Calculated properties

1T-TaSe2 [P-3m1]; r²SCAN; density 8.07 g/cm³; energy above competing phases 34 meV/atom; cohesive energy 5.25 eV/atom; states at Fermi level 0.56 per eV per atom; vs experiment: density 8.569 g/cm³ (1T)